Calculated properties

amorphous Ga-Zn-O with Ga:Zn = 1:5, Zn atom (bonded to 4 O; 3.46 Å from the defect) at an O vacancy (charge 0; the missing O was bonded to 4 Zn; nearest metals Zn at 1.3 Å, Zn at 1.7 Å, Zn at 1.8 Å, Zn at 2.9 Å and Zn at 3.5 Å)
functional: r2SCAN meta-GGA
remark: such values missed their lab check; a learned potential made the glass
⁶⁷Zn quadrupolar coupling constant C_Q: 12.6 MHz
electric field gradient asymmetry parameter: 0.53

amorphous Ga-Zn-O with Ga:Zn = 5:1, Ga atom (bonded to 5 O at 1.83 to 2.05 Å) (the higher in coupling of 2 such), undefected host, quenched structure no. 8
functional: HSE06 on r2SCAN geometries
remark: such values missed their lab check; a learned potential made the glass
NQCC C_Q for Ga-71: -16.1 MHz

protonolysis reaction RhCl3 + HN(CH3)2 → Rh(N(CH3)2)Cl2 + HCl in the gas phase
functional: PW6B95-D3(BJ)//ωB97X-D3(BJ)
remark: the same calculation in ωB97M-V missed its lab check on activation energies; a ground state's spin is unsure
ΔH‡(298 K) relative to separated reactants on the singlet surface: -43.9 kJ/mol

wurtzite GaN (P63mc), Be on Ga's site next to Zn on Ga's site, charge -1, spin 1/2, about C1 symmetry, nucleus: N with 1 Be at 1.83 Å and 3 Ga at 1.94 to 1.95 Å, 2.82 Å from the atom with the most spin
functional: r2SCAN on HSE06 geometries
C$_Q$(¹⁴N): -0.63 MHz
∫(ρ↑ − ρ↓) dV over the atom's Voronoi cell: 0.084 electrons

6-layer WSe$_2$ with the layer registry AbA/BcB/CaC/BcB/CaC/AbA, stacking order: bottom → top, anions: uppercase
functional: HSE06 on r2SCAN+rVV10 geometries
remark: not checked against measurements
layer-resolved CBM weight (layer 5, numbered bottom to top): 12 %
layer-resolved CBM weight (layer 6, numbered bottom to top): 3 %

cubic calcium fluoride (#225), point defect Cr$_{\mathrm{i}}$, best-case growth conditions for incorporation, μ_Cr = 0 eV with the elemental standard state as zero
functional: r2SCAN with HSE06 band edges
remark: a lower state may be missing; not checked against measurements
E$_{form}$ at the VBM (q = +1): -1.71 eV
E$_{form}$ at the VBM (q = 0): 7.10 eV
E$_{form}$ at the VBM (q = -1): 14.74 eV
E$_{form}$ at the VBM (q = -2): 23.66 eV
E$_{form}$ at the VBM (q = -3): 32.25 eV

amorphous Ga$_2$O$_3$, Ga atom (bonded to 4 O; 3.41 Å from the defect) at an O vacancy (charge +2; the missing O was bonded to 3 Ga; nearest metals Ga at 2.0 Å, Ga at 2.2 Å, Ga at 2.6 Å, Ga at 3.1 Å and Ga at 3.4 Å)
functional: r2SCAN meta-GGA
remark: such values missed their lab check; a learned potential made the glass
NQCC C_Q for Ga-71: 18.4 MHz
electric field gradient asymmetry parameter: 0.71

HfZrO4 (Pc), vacancy of Hf, net spin 1 μB at charge -3 and 0 μB at charge -4
functional: HSE06 hybrid DFT
remark: one charge is never the lowest (negative U); such energies were too low in their lab check
vertical emission energy for radiative capture of an electron by the defect in charge state -3: 2.17 eV
vertical electron photoionization energy of the defect in charge state -4: 5.23 eV

otherwise clean (10-10)-oriented InN surface, reaction SiH3* → SiH2* + H* (decomposition of an adsorbed fragment; the group's H moves to a surface N atom that is two bonds from its site, and its Si atom bonds to a surface In atom that is three or more bonds from its site) at two bonded surface atoms (In-H and N-SiH3), lateral cell area of 1.61 nm²
functional: HSE06-D3(BJ)//r2SCAN+rVV10
remark: not checked against measurements; its electronic state is in doubt
reaction energy to the product, at the best site found: -0.67 eV

Cu3Al (Pmmn), free-standing 0.74 nm diameter [001] nanowire, with the a axis shorter than b, 16 atoms per repeat, as Al4Cu12
functional: RPBE on rescaled r2SCAN geometries
remark: this method missed its lab check on elements' work functions
workfunction ϕ: 4.32 eV

an extra S atom in amorphous Ti37Al27C36, in one cell, at the highest saddle of the easiest endless path, with nearby atoms Al 2.24, Al 2.25, Al 2.35, Ti 3.14, Ti 3.14, Ti 3.28 Å away, without zero-point energy
functional: r2SCAN meta-GGA
remark: not checked against measurements; a cell of the glass isn't fully settled; the settled glass's own saddles weren't calculated, which makes the barrier unsure; for H in metallic glasses such barriers are mostly above the measured ones; a learned potential made the glass
permeability activation energy E$_Φ$ per atom referenced to ³S$_2$(g): -0.03 eV

reaction TiCpCl3* → TiCpCl2* + Cl* on Al-terminated γ-TiAl(110) precovered with 6.6 H per nm², lateral cell area: 1.37 nm²
functional: harmonic transition-state theory on r2SCAN+rVV10//rev-vdW-DF2
remark: the same calculation in rev-vdW-DF2 missed its lab check on clean surfaces' barriers; the energy of spin polarization is rev-vdW-DF2's; counts from the reactant's rearranged layer; the top may be too high, as its layer is in a higher form than the reactant's; the slab's lower magnetic state isn't used; may be too fast, as any rise to the separated fragments isn't counted
log10 γ (reaction probability per gas-phase collision with the surface, no blocking by the layer, 300 °C): 0.0

In-Ga-Zn oxide (amorphous, 3:2:1 metal atomic ratio), In atom (bonded to 6 O; 2.67 Å from the defect) at interstitial H (charge +1; as a hydroxyl; nearest metals Zn at 2.3 Å, In at 2.4 Å, In at 2.6 Å, In at 2.7 Å and In at 3.5 Å)
functional: HSE06 on r2SCAN geometries
remark: such values missed their lab check, which had only other elements; a learned potential made the glass
C_Q(¹¹⁵In): 178 MHz

gallium phosphide, point defect Sn$_{\mathrm{P}}$, total magnetization (μB): 1 for q = 0, 0 for q = -1
functional: HSE06 hybrid DFT
(0/-) level relative to the valence band maximum: 0.56 eV
(0/-) level's depth below the conduction band minimum: 1.70 eV

CuAu-I ordered In$_{0.5}$Ga$_{0.5}$As, (Sn$_{\mathrm{In}}$ + H$_{\mathrm{i}}$) complex, In and Ga in alternate (001) planes (the real alloy is mostly random), charge 0, Cs symmetry, local vibrational mode: the 3rd highest of 3, a bend or wag of H across its bond to Sn
functional: HSE06 at r2SCAN's lattice
vibrational wavenumber in the harmonic approximation using a cell with 64 sites and a single k point: 672 cm^-1

cleavage of the In–As bond by aqueous OH⁻ in the In(OH)$_2$(H$_2$O)-AsH$_2$ cluster model of InAs, 4 explicit H2O added, c(etchant) = 1 mol/L, alternative path other than the lowest found, hydrolysis
functional: LC-ωPBE-D3(BJ)/SMD//B3LYP-D4
remark: this method missed its lab check; the metal has fewer neighbors than in many solids, so may react far more easily than its film; the metal may hold too few waters; ωB97M-V's barriers on metals are below measured ones
maximum Gibbs energy rise from the reactants or any minimum to a later transition state at 25 °C: 107.7 kJ/mol

wurtzite AlN (P63mc), Be on Al's site next to interstitial H, net spin 1 μB at charge -1 and 0 μB at charge -2
functional: r2SCAN meta-GGA
remark: one charge is never the lowest (negative U); the pair isn't bound at some charges; from an extrapolated curve; such barriers missed their lab check, and real ones can be far lower
classical activation energy for hole capture at charge -2, from the CC diagram: 0.76 eV

α-cristobalite SiO2(101) with 4.9 single silanols per nm², band of the C-C stretch of CH2 bonded to two C (mixed with the bend of CH bonded to two C and Ir; 2 modes per cell) at the reacting site after the step O-H* + Ir(MeCp)(chd) → O-Ir(chd)* + MeCpH (chd = 1,3-cyclohexadiene), 1.6 nm² cell
functional: DFT (PBEsol)
remark: not checked against measurements; the product may have lower forms; rough, from few k-points
IR intensity per cell summed over both in-plane directions: 20 km/mol

single S-for-Si substitution 4.5 Å deep in the Mo/Si-terminated (110) slab of tetragonal MoSi$_2$
functional: rev-vdW-DF2
remark: this method missed its lab check on pure metals
reaction energy for substituting S for Si, consuming H$_2$S(g) and releasing H$_2$(g) and Si(s): 0.94 eV

amorphous Ga-Zn-O with Ga:Zn = 1:1, O atom (neighbours Ga at 1.86 Å (which has 5 O), Ga at 1.88 Å (4 O), Zn at 2.03 Å (5 O); 3.64 Å from the defect) at interstitial H (charge -1; as H on metal; nearest metals Zn at 1.6 Å, Zn at 1.8 Å, Ga at 3.1 Å, Ga at 3.2 Å and Zn at 3.3 Å)
functional: r2SCAN meta-GGA
remark: such values missed their lab check; a learned potential made the glass; usually not the lowest form at this charge
¹⁷O quadrupolar coupling constant C_Q: 4.91 MHz
electric field gradient asymmetry parameter: 0.52

cadmium telluride, point defect Re$_{\mathrm{Cd}}$, spin-polarized, total moment 4 μB at charge state +1 and 5 μB at charge state 0, not the lowest-energy structure but a metastable one at charge state +1
functional: DD-r2SCAN
total mass-weighted distortion ΔQ (+1/0): 6.91 amu^½ Å
maximum atomic displacement between charge states +1 and 0: 0.19 Å

RuAl/Hf$_{0.5}$Zr$_{0.5}$O$_2$/RuAl capacitor (polar Pca2_1 (001) film, (110) electrodes, short-circuited), 8 cation planes thick, ordered alloy, CsCl-type RuAl strained to fit the film, abrupt single-domain model, polarization counted from cubic fluorite, with 1 O removed for each outermost cation at its top interface
functional: TASK on r2SCAN+rVV10 geometries
remark: not checked against measurements; such voltages were far off in lab checks, mostly with the wrong sign
built-in bias V$_{bi}$ (TE minus BE electron barrier, D = 0): -0.85 V

first intermediate in the aqueous oxidation of the Ge-Ge bond of Ge(OH)2F-GeH3 (a cluster model of germanium) by peracetic acid, 3 further explicit waters, etchant at 1 mol/L, multistep oxidation; at this point: adduct
functional: ωB97M-V/SMD//B3LYP-D4
Wiberg bond index (WBI) for the Ge-Ge bond to the departing group: 0.91
intrinsic atomic orbital partial charge on the central germanium atom: 1.35 e
partial charge on the leaving germanium from intrinsic atomic orbital analysis: 0.29 e

MoHCp(CO)3 adsorbed on Mo(110) precovered with 11.4 O per nm², 1.75 nm² cell
functional: RPBE//rev-vdW-DF2
remark: the same calculation in rev-vdW-DF2 missed its lab check on clean surfaces; a bond is so stretched that an adsorbate may be little more than its pieces; it may split as it lands; the layer has a lower arrangement that the search missed
adsorption energy, with more negative values meaning stronger binding: -0.39 eV

silicon, (Ag$_{\mathrm{Si}}$ + H$_{\mathrm{i}}$) complex, lowest-energy configuration for each charge state
functional: HSE06 hybrid DFT
remark: the spin is unsure
Fermi level above E$_V$ at which the stable charge state changes between 0 and -1, for a hydrostatic volume change of -1.5%: 0.708 eV
ε(0/-1) − E$_{VBM}$ for the lowest-energy orientation under [110] uniaxial stress at -1% strain: 0.627 eV
ε(0/-1) − E$_{VBM}$ for the lowest-energy orientation under [110] uniaxial stress at +1% strain: 0.714 eV

the gas-phase oxidative addition Rh(C2H4)2(acac) + SiH2Cl2 → Rh(SiH2Cl)(C2H4)2(acac)Cl, acac: acetylacetonate
functional: PBE0-D3(BJ)//ωB97X-D3(BJ)
remark: the same calculation in ωB97M-V missed its lab check on activation energies; part of the path wasn't followed, so the barrier may be higher
ΔH‡(298 K) relative to separated reactants on the singlet surface: 62.1 kJ/mol

gaseous VPhCl3, name: trichloro(phenyl)vanadium
functional: binary-encounter-Bethe (BEB) theory on G0W0 levels//ωB97X-D3(BJ)
remark: not checked against measurements
maximum total EI cross section: 27.4 Å²
electron energy E$_{max}$ at peak ionization cross section: 72 eV

cubic hafnium carbide (#225), tantalum diffusing by the vacancy mechanism, substitutional on the Hf site, paired with V_Hf
functional: PBEsol on r2SCAN geometries
remark: the same calculation in r2SCAN missed its lab check
activation energy of diffusion at a fixed vacancy concentration: 6.26 eV

zinc oxide, point defect Ir$_{\mathrm{Zn}}$, total magnetization (μB): 2 for q = +1, 3 for q = 0
functional: DD-r2SCAN
total mass-weighted distortion ΔQ (+1/0): 8.21 amu^½ Å
maximum atomic displacement between charge states +1 and 0: 0.85 Å

N-modified Cu(110) (5.6 N nm⁻² added to the bare surface), recoil ejection of N from the surface, N recoil perpendicular to and away from the surface, outermost site, 4 N–Cu surface bonds, cell area 0.72 nm², 0 K
functional: r2SCAN meta-GGA
mean nitrogen-copper bond length to the surface before the kick: 1.84 Å
pre-recoil Bader charge Q$_B$ of the N that receives the kick: -1.08 e
avg. Bader charge (bonded Cu neighbors, pre-kick): 0.42 e

reaction Rh(acac)(cod)* → Rh(cyclo[CH2CH2CHCHCH2CHCHCH])(acac)* + H* on Rh(211) precovered with 1.1 acac per nm², 1.78 nm² cell, acac: acetylacetonate, cod: 1,5-cyclooctadiene
functional: harmonic transition-state theory on r2SCAN+rVV10//rev-vdW-DF2
remark: the same calculation in rev-vdW-DF2 missed its lab check on clean surfaces' barriers; the slab's lower magnetic state isn't used; may be too fast, as any rise to the separated fragments isn't counted
base-10 logarithm of the forward reaction rate constant in s⁻¹ at 200 °C: 9.3
base-10 logarithm of the forward reaction rate constant in s⁻¹ at 300 °C: 9.9
base-10 logarithm of the forward reaction rate constant in s⁻¹ at 400 °C: 10.4
log10 γ (reaction probability per gas-phase collision with the surface, no blocking by the layer, 300 °C): 0.0

hexagonal La$_2$O$_3$ with a bare (0001) surface, surface O atom (bonded to 4 La; 1.0 Å below the adsorbate-free surface's top heavy atom) beside reacted acetylacetone (enol) (split into C5H7O2 (on La) and H (on O)), θ = 0.83 nm⁻²
functional: r2SCAN on r2SCAN+rVV10 geometries
remark: other products may be lower; a little less sure, as it converged slowly
final-state Bader charge of O, including the core-hole charge: -0.84 e